First-principles data

germanous oxide (Pca2_1, orthorhombic) | revTPSS | calculated band gap 1.89 eV
Pd7Ni5, (100) film, about 11 Å thick, with Co for the outermost Ni | r²SCAN | calculated band gap 0.00 eV
Rb3Mn2Br7 (I4/mmm, tetragonal) | LDA (remark: not the ground state) | calculated band gap 0.19 eV
Be2SbN3 (Cmc2_1, orthorhombic) | r²SCANh | calculated band gap 3.13 eV
Y5Sc3P8 (R-3m) | N12-SX | calculated band gap 0.00 eV
Ta11W (Cmmm, orthorhombic), (010) slab, 13.9-Å-thick slab | r²SCAN | calculated band gap 0.00 eV
Cu2HfS3 (P2_1/m, monoclinic), (010) slab, 5.5-Å-thick slab | HISS | calculated band gap 1.42 eV
MgPd2Sb (Fm-3m), (110) surface, 9.1 Å film | WC | calculated band gap 0.00 eV